r²SCAN gives Ca3Ag2Si4O14 (space group C2/c, #15) a distance to the convex hull of 63 meV/atom, a cohesive energy per atom of 5.56 eV/atom and a ρ of 3.87 g/cm³.
r2SCAN+rVV10 predicts that YAlSe3 (space group Cm) has a me*[010] of 0.28 m₀, a me* at 8° from c of 2.2 m₀ and an effective mass of conduction electrons along a direction inclined 8° to the reciprocal lattice vector a* of 14 m₀.
r2SCAN+rVV10 gives CdS (space group P42/mnm) an ab-plane hole mass of 1.5 m₀ and a hole effective mass along the c axis of 1.3 m₀. When CdS (P63mc) is measured, the hole mass is 0.7 m_e (in the basal plane). When CdS (wurtzite, P63mc) is measured, the hole mass is 0.81 m_e (along c, B valence band).
r²SCAN gives RuAl2 (space group I4/mmm, #139) a volume-specific absorption cross-section σ_abs/V of a small sphere in H₂O (400–700 nm) of 4.2 μm²/μm³ and a volume-specific absorption cross-section σ_abs/V of a small sphere in H₂O (700–1350 nm) of 1.4 μm²/μm³.
r²SCAN predicts that MgTiCu2 (space group Fm-3m, #225) has a Ti 3d PDOS per atom integrated over occupied states of 3.2, a band center ε_3d − EF of occupied Ti states of -1.62 eV, a Cu 3d PDOS per atom integrated over occupied states of 9.7 and a band center ε_3d − EF of occupied Cu states of -3.34 eV.
r²SCAN gives LaMgRu (space group C2/m, #12) a formation energy per atom of -0.20 eV/atom.
r²SCAN gives Sc2SbS (space group R3m, #160) a distance between the nearest scandium and sulfur atoms of 2.62 angstrom and a distance between the nearest scandium and antimony atoms of 2.91 angstrom.
r²SCAN gives Y2MgRu (space group Pnma, #62) a formation energy per atom of -0.21 eV/atom.